Nb2Se3 [P63/mmc, no. 194]
functional: r²SCAN+rVV10
cohesive energy: 5.24 eV/atom
total DOS at the Fermi energy: 0.273 per eV per atom

CuSc7Zr8N16 [P-3m1, no. 164]
functional: r2SCAN
cohesive energy: 6.78 eV/atom
total DOS at the Fermi energy: 0.192 per eV per atom

La4Bi2O [I4/mmm, no. 139]
functional: r²SCAN+rVV10
cohesive energy: 5.14 eV/atom

LiZn6Mo16TcO56 [P1]
functional: r2SCAN
cohesive energy: 5.29 eV/atom